CaTiO3 perovskite (2 Bi_Ca + 1 Ca vacancy per 8 f.u.), configuration: lowest-energy found, stress: none, space group: Pm; r²SCAN+rVV10 (remark: not checked against measurements); effective coordination number of Ca: 7.7; largest displacement of Ca from its ideal site: 0.33 Å; mean bond length of Ti: 1.946 Å; shortest bond of Ti: 1.824 Å; effective coordination number of Ti: 5.7; largest displacement of Ti from its ideal site: 0.16 Å
amorphous multicomponent oxide with In, Ga and Zn cations in a mole ratio of 2:3:1, O atom (bonded to 2 In, 1 Ga and 1 Zn at 2.02 to 2.37 Å), defect-free, melt-quenched sample 6; HSE06 on r²SCAN geometries (remark: such values missed their lab check; a learned potential made the glass); quadrupole coupling C_Q of ¹⁷O: -0.48 MHz
α-cristobalite SiO2(101) with a single-silanol density of 4.9 nm⁻², band of the Si-O stretch of OH bonded to In and Si (mixed with the motion of the slab's own bonds; one mode per cell) at the reacting site before the step In-O-H* + HfCl4 → In-O-HfCl3* + HCl (earlier: InMe3 binds at O-H and loses Me as CH4, then H2O replaces the grafted group's Me with OH, releasing CH4 (twice)), cell area 1.6 nm²; PBEsol (remark: not checked against measurements); infrared intensity (per cell, field normal to the surface): 0.3 km/mol
rutile titanium dioxide, Ni_Ti, charge +2, spin 1, about Cs symmetry, nucleus: O with 1 Ni at 1.85 Å and 2 Ti at 1.95 to 1.98 Å, 2.79 Å from the atom with the most spin, mean of 2 alike; r²SCAN on HSE06 geometries (remark: a lower, rearranged state exists; the ground state is unsure); quadrupole coupling eQVzz/h of ¹⁷O: -7.15 MHz; net spin on the atom (in its Voronoi cell): -0.005 electrons
reaction Co(tmeda)Cl2(g) + CH3CH2OH(g) → Co(s) + tmeda(g) + CH3CHO(g) + 2 HCl(g), tmeda: tetramethylethylenediamine; rev-vdW-DF2 (remark: this method missed its lab check, putting depositions too far uphill); electronic reaction energy: 1.48 eV; reaction free energy with each gas at 1 bar (200 °C): -0.21 eV; reaction free energy with each gas at 1 bar (300 °C): -0.49 eV; reaction free energy with each gas at 1 bar (400 °C): -0.77 eV
MgO (space group Fm-3m), Nb on Mg's site, charge +3, atom: Mg with 6 O at 2.02 to 2.19 Å, 3.1 Å from the defect; r2SCAN; Bader charge of Mg (ground state): 1.67 e; change in the Bader charge of Mg (from the perfect crystal): 0.00 e
oxidation of the Si-Si bond of Si(OH)2-Si by H2O2 with HCl in water, on an edge of a ten-atom silicon cage capped with H as on a (100) face (cluster model), 3 more explicit waters, c(etchant) = 1 mol/L, etchant preassembled, oxidation in multiple steps; PBE0-D3(BJ)/SMD//B3LYP-D4 (remark: this method missed its lab check; the change with temperature is unreliable); log10 of the Eyring rate per bond in s⁻¹ (80 °C, 1 mol/L of preassociated etchant): -0.9
indium gallium oxide (amorphous, 1 In per 5 Ga), In atom (bonded to 6 O; 3.79 Å from the defect) at interstitial H (charge -1; as H on metal; nearest metals Ga at 1.6 Å, Ga at 1.9 Å, Ga at 2.6 Å, Ga at 2.9 Å and Ga at 3.0 Å); r2SCAN (remark: such values missed their lab check, which had only other elements; a learned potential made the glass; usually not the lowest form at this charge); quadrupole coupling C_Q of ¹¹⁵In: 93 MHz; field-gradient asymmetry η: 0.57
gaseous SiH3(tBu), name: (tert-butyl)silane; binary-encounter-Bethe (BEB) theory on G0W0 levels//ωB97X-D3(BJ) (remark: not checked against measurements); electron energy at the peak of the ionization cross section: 69 eV
titanium (space group P63/mmc, no. 194), vacancy-mediated migration of Rh, replacing titanium, with a titanium-site vacancy as its partner; optB86b-vdW on r²SCAN geometries (remark: not checked against measurements); solute-vacancy binding energy (positive if they attract): 0.19 eV
bare Rh(111), W atom (in Cl4W; bonded to 4 Cl, and to 3 Rh of the surface) of the adsorbed product of the step WCl5 → WCl4* + Cl*, coverage 1.01 per nm²; RPBE ΔSCF on r²SCAN+rVV10 geometries (remark: its lab check passed, but had no case like this; its calibration, in a metal, may not carry over; the product may have lower forms; less sure for a transition metal in a compound); core-level W 4f7/2 binding energy (from the Fermi level, calibrated to one measured line): 32.44 eV
bare Mo(110) slab, one impact of a neutral 25 eV Xe atom, incidence: normal, impact parameters: 0.87 Å (first-layer Mo) and 0.84 Å (Mo, 2.1 Å deep), slab temperature: 0 K, depth origin: topmost host atom, positive downward; r²SCAN molecular dynamics (remark: one trajectory, not a mean); kinetic energy of the slab (at 1.3 fs): 0.00 eV; kinetic energy of the slab (at 11.6 fs): 0.00 eV; kinetic energy of the slab (at 22.3 fs): 0.00 eV; kinetic energy of the slab (at 33 fs): 0.01 eV; kinetic energy of the slab (at 44 fs): 0.19 eV; kinetic energy of the slab (at 54.6 fs): 5.27 eV
pristine Al-Sn bond near the interface of non-crystalline Al2O3 on SnO(001), 0.7 Å into the SnO from interface 1, total charge 0, reaction: Al-Sn + HF → Al-F + H-Sn; HISS + transition-state theory with a kT/h prefactor (remark: one path at one site in one model; may include a change elsewhere in the stack; more than one step, with one saddle converged; not checked against measurements); log10 of the zero-point-corrected forward rate per second (at 125 °C): -8.5; log10 of the zero-point-corrected forward rate per second (at 400 °C): 0.5
boron arsenide (space group F-43m, no. 216), under [210] uniaxial tensile stress; RPBE; true tensile stress (at 15% tensile strain): 27.7 GPa; true tensile stress (at 17.5% tensile strain): 29.7 GPa; true tensile stress (at 20% tensile strain): 31.1 GPa; true tensile stress (at 22.5% tensile strain): 31.7 GPa; true tensile stress (at 25% tensile strain): 31.6 GPa; true tensile stress (at 27.5% tensile strain): 30.8 GPa
monoclinic (P21/c) ZrO2 with Zn on 3.12% of the cation sites and compensating vacancies on 1.56% of the O sites, clamped to the polar phase's (111) plane at +2% biaxial strain, in its own lowest orientation, one quasi-random Zr31ZnO63 cell; r2SCAN (remark: not checked against measurements); energy relative to the polar Pca21 film: -14.6 meV per formula unit
dissociation of adsorbed SiH3CH3 into adsorbed CH3 and SiH3 on the Si-terminated CoSi2(111) surface precovered with 16.1 silicon atoms per nm², surface cell area 1.12 nm²; harmonic transition-state theory on RPBE//rev-vdW-DF2; log10 of the backward rate constant in s⁻¹ (300 °C, per site at unit coverages): -10.6; log10 of the reaction probability per collision from the gas (300 °C): -20.1
N interstitial near the SiO2/Si3N4 interface, 1.7 Å from interface 1 in a-SiO2, bonded to 3 Si for q = +1 and to 2 Si for q = -3; HSE06 (remark: one site in one model; the defect moves or rebonds away from this site); net spin moment (charge state +1): 0.00 μB; length of the N atom's shortest bond, to Si (charge state +1): 1.655 Å; intrinsic atomic orbital (IAO) charge of the N atom (charge state +1): -1.14 e
arsenic triselenide (space group C2/m, no. 12), Ti_i, optimal growth conditions for doping, Ti at -3.52 eV on a chemical-potential scale where the pure element is 0; r²SCAN+rVV10 with HSE06 band edges (remark: a lower state may be missing; not converged with the cell's size; not checked against measurements); formation energy with Fermi level at valence band top (charge +1): 1.75 eV; formation energy with Fermi level at valence band top (charge 0): 2.65 eV
β-Si3N4(0001) terminated with 6.0 NH2 and 6.0 NH groups per nm², reaction N-Al(NH2)(OiPr)* + NH3 → N-Al(NH2)2* + iPrOH (co-reactant's ligand exchange; following N-H* + AlMe2(OiPr) → N-AlMe(OiPr)* + CH4 and then N-AlMe(OiPr)* + NH3 → N-Al(NH2)(OiPr)* + CH4; the grafted Al is bonded to one N and two NH2 of the surface), 1.50 nm² supercell; r²SCAN+rVV10 (remark: not checked against measurements); reaction energy (from the separated reactants to the separated products): 1.05 eV; reaction energy (from the separated reactants to the separated products, at the best site found): 0.82 eV; reaction energy (from the separated reactants to the adsorbed products, before desorption): 0.24 eV; desorption energy of the gaseous product: 0.81 eV
gaseous MnCp(CO)2(OH2), name: aquadicarbonyl(cyclopentadienyl)manganese; ωB97M-V//ωB97X-D3(BJ); change in the cation's energy on relaxing from the neutral's geometry: -0.55 eV
hexagonal La2O3 (space group P-3m1), vanadium (V, which isn't a vacancy) on La's site, charge +1, spin 1/2, about Cs symmetry, nucleus: La with 7 O at 2.37 to 2.72 Å, 3.97 Å from the atom with the most spin, mean of 2 alike; DD-PBE0 on HSE06 geometries; net spin on the atom (in its Voronoi cell): 0.001 electrons
zinc-blende indium phosphide, N_P–Vac_P pair, charge 0, spin 1/2, about C1 symmetry, nucleus: In with 1 N at 2.23 Å and 3 P at 2.58 to 2.59 Å, 3.72 Å from the atom with the most spin; HSE06 (remark: this charge is never the stable one; the isotropic part lacks core polarization); isotropic ¹¹⁵In hyperfine coupling a: 179 MHz; axial ¹¹⁵In hyperfine coupling b (A∥ = a + 2b): 8.49 MHz
amorphous In-Zn oxide (In:Zn = 1:3), Zn atom (bonded to 4 O and 1 H; to 4 O without the defect; 2.02 Å from the defect) at interstitial H (charge -1; as H on metal; nearest metals Zn at 1.6 Å, Zn at 1.7 Å, Zn at 2.0 Å, Zn at 2.6 Å and Zn at 3.4 Å); HSE06 on r²SCAN geometries (remark: such values missed their lab check; a learned potential made the glass; usually not the lowest form at this charge); quadrupole coupling C_Q of ⁶⁷Zn: 15.5 MHz
SiHCl3 on O-precovered (12.3 O/nm²) Ru/Si-terminated CsCl-type RuSi(110), surface cell area 0.97 nm²; r²SCAN+rVV10//rev-vdW-DF2 (remark: the same calculation in rev-vdW-DF2 missed its lab check on clean surfaces; the surface itself rearranges; the layer rearranges into a lower form than its reference; the layer has a lower arrangement that the search missed; the search may have missed a lower arrangement of the layer; may include a further rebuilding of the surface); adsorption energy (negative if bound): -0.50 eV